Calculated properties

1. amorphous SiO2 with 4.1 OH per nm², C atom (in a molecule with no bond to the surface; bonded to 3 F and C; one of 2 alike) of intact adsorbed hexafluoroacetylacetone (enol), coverage 0.69 per nm²: HSE06 ΔSCF on r²SCAN+rVV10 geometries (remark: not checked against measurements; one small patch, and a learned potential made the glass; the surface is metastable, as it has a lower form) core-level C 1s binding-energy shift (relative to C bonded to 3 F and C in gaseous Hhfac, 1.34, 1.34, 1.34 and 1.52 Å from its heavy neighbours) -0.72 eV